Computed values

Q: What does r²SCAN give for a film of ZrRu2 on Si(111)?
A: The interface energy per unit area is -0.58 J/m².

Q: What does r2SCAN+rVV10 give for the CdCN2(11-20)/AlInN2(100) [wurtzite (11-20)] interface?
A: The interfacial work of separation is 1.52 J/m², the shortest interatomic distance across the interface is 2.05 Å and the interface dipole Δ is -2.06 eV.